DFT results

Ga4GeO4 (I-4) / DFT (PBEsol) / elastic Debye temperature: 346.6 K
ordered Zr0.25Ti0.75S2 (R-3m) / GFN1-xTB (tight binding) / elastic Debye temperature: 266.8 K
Ba2SH2 (P-3m1) / DFT (PBEsol) / elastic Debye temperature: 249.6 K
ordered In0.8Ga0.2As (Imm2) / SevenNet-l3i5 (machine-learned potential) / elastic Debye temperature: 228.2 K
NiSb2 (Pnnm) / DFT (PBEsol) / elastic Debye temperature: 291.3 K
Mg2ScGe (P4/mmm) / HSE06 hybrid DFT / elastic Debye temperature: 466.9 K
Ga8P3As4Sb (Pm) / GFN1-xTB (tight binding) / elastic Debye temperature: 299.4 K
Nb3Rh (Fm-3m) / PET-OMAD-S (machine-learned potential) / elastic Debye temperature: 359.2 K